DFT results

With PBE0-D3(BJ)//ωB97X-D3(BJ), we obtain for the gas-phase silylation Ru(EtCp)(dmpd) + SiH4 → Ru(EtCp)(SiH3) + Hdmpd (Hdmpd: 2,4-dimethyl-1,3-pentadiene, dmpd: 2,4-dimethylpentadienyl) (remark: not checked against measurements; the saddle lies below the separated products) an activation enthalpy at 298 K relative to the separated reactants on the singlet surface of 17.9 kJ mol⁻¹.